Calculated properties

| compound | space group | system | theory | remark | result |
|---|---|---|---|---|---|
| diiron silicide | P-3m1, trigonal | +1% biaxial strain in the (0001) plane, other dimensions held | DFT (LDA) | - | net magnetic moment μ 0.65 Bohr magnetons per atom |
| AgCrTe2 | Cm, monoclinic | - | hybrid DFT (HSE06) | not the ground state | maximum site-projected spin moment 3.300 Bohr magnetons |